Task: estimate the PBEsol result for intermetallic Sc6Ru3Ir2 (#71).
Answer: formation energy -0.63 eV/atom

Q: What does optB88-vdW give for scandium bismuth telluride (Sc4BiTe3) (#47)?
A: The density of states within about 0.2 eV of the Fermi level is 0.726 states/eV per atom.

Q: What does mBJ give for lanthanum gold oxide (LaAuO2) (#58) (biaxial ε∥ = +1.5%, (010) plane)?
A: The calculated smallest direct gap is 3.205 eV.

Task: estimate the LDA result for FeRhAg (P4/nmm) (remark: not the ground state).
Answer: magnetic moment 0.86 μB/atom

Task: estimate the LDA result for PdSi2 (I4/mmm) (remark: doubtful: it includes the strain energy of another functional's geometry).
Answer: formation energy -0.03 eV/atom

Task: estimate the PBEsol result for lead magnesium zinc telluride (Pb2MgZnTe4) (#6).
Answer: formation energy -0.35 eV/atom

Task: estimate the PBEsol result for intermetallic Li3AcBi2 (#164).
Answer: formation energy -0.76 eV/atom

Task: estimate the HSE06 result for Ti2Mo (C2/m).
Answer: calculated band gap 0.00 eV